Within r2SCAN+rVV10, a surface Hf atom (bonded to 6 O, and to O of the adsorbate; 3.2 Å below the adsorbate-free surface's top heavy atom; one of 3 alike) beside intact adsorbed Hf(OMe)4 on amorphous HfO2 with 6.7 OH per nm² (coverage 0.84 per nm²) (remark: one small patch, and a learned potential made the glass) is found to have a smallest bond length d(Hf–O) of 2.05 Å, a largest bond length d(Hf–O) of 2.43 Å and a d(Hf–O_ads) of 2.19 Å.